DFT results

According to AM05, a substitutional Si impurity at the In site (Si_{In}) (site 2 of 3) in triclinic Al₃AsIn₃P₅ (P1) (1 in 6) (remark: doubtful: it includes the strain energy of another functional's geometry) has an energy of substitution of 0.96 eV.

At the PBEsol level, Y substituting for Ta in wolframite InTaO4 (P2/c) (1 in 4) (remark: doubtful: two programs disagree under PBEsol) shows an energy of substitution of 4.14 eV.

At the r2SCAN level, a substitutional Cd impurity at the Al site (Cd_{Al}) in tetragonal AlFeGa₄ (I4/mcm) (1 in 4) (remark: doubtful: it includes the strain energy of another functional's geometry) shows an energy of substitution of 1.15 eV.

According to PBEsol, Zr substituting for Ca (site 3 of 3) in 5H-CaAlSi (P-6m2) (1 in 15) has an energy of substitution of 0.12 eV.

According to PBEsol, Br substituting for O (next to 1 Fe) in K2NaFeO3 (Cmme) (1 in 12) has an energy of substitution of 1.41 eV.

According to r2SCAN, a substitutional Ti impurity at the Ta site (Ti_{Ta}) in tetragonal RhTa₂V (P4₂/mmc) (1 in 16) has an energy of substitution of -0.40 eV.

According to HSE06, Sc substituting for Cr (12-fold site) in Cr23C6 (Fm-3m) (1 in 23) has an energy of substitution of -1.09 eV.

At the rMS-RPBEl level, a substitutional C impurity at the N site (C_{N}) (next to 3 Mo and 3 W) in hexagonal MoN₄TaW₂ (P6̄m2) (1 in 16) (remark: doubtful: it includes the strain energy of another functional's geometry) shows an energy of substitution of -0.24 eV.

At the HSE06 level, a substitutional Pb impurity at the Li site (Pb_{Li}) (site 2 of 5) in triclinic Li₄O₅W (P1̄) (1 in 16) (remark: doubtful: it includes the strain energy of another functional's geometry) shows an energy of substitution of 5.88 eV.

At the SevenNet-0 (machine-learned potential) level, Al substituting for Si in Sc7Si2Te2 (Imm2) (1 in 6) shows an energy of substitution of 0.94 eV.

At the PET-OMAD-S (machine-learned potential) level, Pb substituting for In (next to 2 P and 2 Sb) in In5P2AsSb2 (I-4m2) (1 in 25) shows an energy of substitution of 0.98 eV.

At the HSE06 level, a substitutional Co impurity at the Si site (Co_{Si}) (site 7 of 10) in orthorhombic GeSi₁₀Sn (Pmm2) (1 in 20) (remark: doubtful: it includes the strain energy of another functional's geometry) shows an energy of substitution of 2.26 eV.

According to HSE06, a substitutional N impurity at the O site (N_{O}) in rhombohedral ordered Ga₀.₅Al₀.₅O (R3̄m) (1 in 14) has an energy of substitution of 4.91 eV.

According to r2SCAN, Ge substituting for Ga (6-fold site) in InGa3Al2Sb6 (P2) (1 in 12) (remark: doubtful: the cells may differ in a second way, such as a distortion that only some of them made, so their differences needn't come from the stated change) has an energy of substitution of 0.52 eV.

According to PBEsol, a substitutional As impurity at the W site (As_{W}) in 2H-Te₂W (1 in 8) (remark: doubtful: it includes the strain energy of another functional's geometry) has an energy of substitution of 1.98 eV.

At the r2SCAN+rVV10 level, a substitutional Ag impurity at the Pd site (Ag_{Pd}) (13-fold site) in hexagonal BiPd₂ (P6̄2m) (1 in 18) (remark: doubtful: it includes the strain energy of another functional's geometry) shows an energy of substitution of 0.59 eV.

At the N12 level, a substitutional Cl impurity at the S site (Cl_{S}) (site 2 of 2) in trigonal S₂Se₈Sn₄Ti (P3m1) (1 in 6) (remark: doubtful: it includes the strain energy of another functional's geometry) shows an energy of substitution of -0.31 eV.

At the HSE06 level, a substitutional B impurity at the C site (B_{C}) (next to 1 Nb and 5 Ti) in monoclinic C₄Nb₂Ti₃ (C2/m) (1 in 12) (remark: doubtful: it includes the strain energy of another functional's geometry) shows an energy of substitution of 1.00 eV.

According to PET-MAD-S 1.6 (machine-learned potential), a substitutional Pb impurity at the Cu site (Pb_{Cu}) in monoclinic Cu₂HgS₂SiTe₂ (C2) (1 in 8) has an energy of substitution of 0.57 eV.

According to HSE06, a substitutional P impurity at the Te site (P_{Te}) (site 3 of 6) in rhombohedral Cd₄SeTe₆Zn₃ (R3m) (1 in 18) (remark: doubtful: it includes the strain energy of another functional's geometry) has an energy of substitution of 1.76 eV.

At the MACE-MPA-0 (machine-learned potential) level, P substituting for O in delafossite YCuO2 (R-3m) (1 in 26) shows an energy of substitution of 5.99 eV.

At the PBEsol+D3(BJ) level, a substitutional Cd impurity at the Li site (Cd_{Li}) in hexagonal Ba₂CuLiP₂ (P6̄m2) (1 in 4) (remark: doubtful: it includes the strain energy of another functional's geometry) shows an energy of substitution of 0.93 eV.

According to PET-OMat-S (machine-learned potential), a substitutional Si impurity at the Ge site (Si_{Ge}) in rhombohedral Ag₃Ca₄Ge (R3̄m) (1 in 4) has an energy of substitution of 0.52 eV.

At the LAK level, a substitutional Sn impurity (Sn_{Rh}) in Rh (1 in 27) (remark: doubtful: it includes the strain energy of another functional's geometry) shows an energy of substitution of -0.62 eV.

According to MS0, a substitutional Te impurity at the S site (Te_{S}) in corundum-type In₂S₃ (1 in 24) (remark: doubtful: it includes the strain energy of another functional's geometry) has an energy of substitution of 1.10 eV.

According to PBEsol, In substituting for Si (site 1 of 2) in TiMo2Si2C5 (P3m1) (1 in 8) has an energy of substitution of 2.71 eV.

According to HSE06, a substitutional Pb impurity at the Y site (Pb_{Y}) in orthorhombic AlN₂Y (Pna2₁) (1 in 8) has an energy of substitution of 5.52 eV.

According to PET-OMat-S (machine-learned potential), a substitutional Y impurity at the Sc site (Y_{Sc}) in a sheet of I₃Sc (1 in 8) has an energy of substitution of -0.69 eV.

At the BLYP level, a substitutional Ni impurity at the Pt site (Ni_{Pt}) in hexagonal InLaPdPt (P6̄m2) (1 in 8) (remark: doubtful: it includes the strain energy of another functional's geometry) shows an energy of substitution of 1.29 eV.

At the r2SCAN level, a substitutional Ta impurity at the Mo site (Ta_{Mo}) in trigonal MoN₄TiV₂ (P3m1) (1 in 4) shows an energy of substitution of -1.53 eV.

At the PET-OMat-S (machine-learned potential) level, a substitutional In impurity at the Pb site (In_{Pb}) (site 1 of 4) in trigonal ordered Pb₂SnSe₂.₅Te₀.₅ (P3m1) (1 in 12) shows an energy of substitution of 0.31 eV.

At the MACE-MPA-0 (machine-learned potential) level, a substitutional Ge impurity at the Co site (Ge_{Co}) in tetragonal BCo₂ (I4/mcm) (1 in 16) shows an energy of substitution of 1.14 eV.